{"compound": "Sc2TeSe", "space_group": "R3m, No. 160", "method": "DFT-PBEsol", "energy of formation [eV per atom]": -1.47}